Ga2SiTe in I-42d by r2SCAN's harmonic phonons, and in part a learned potential's expansion of a structure that it relaxed and DFT didn't => band gap shift due to zero-point motion, with phonons from r2SCAN -39 meV, band gap renormalization at 300 K relative to the static lattice (r2SCAN phonons) -105 meV, temperature coefficient of the bandgap dE_g/dT around 300 K using r2SCAN phonons -0.313 meV/K
AlAsO4 in I-4 by r2SCAN's harmonic phonons, and in part a learned potential's expansion of a structure that it relaxed and DFT didn't => band gap shift due to zero-point motion, with phonons from r2SCAN -856 meV, band gap renormalization at 300 K relative to the static lattice (r2SCAN phonons) -1190 meV, temperature coefficient of the bandgap dE_g/dT around 300 K using r2SCAN phonons -1.732 meV/K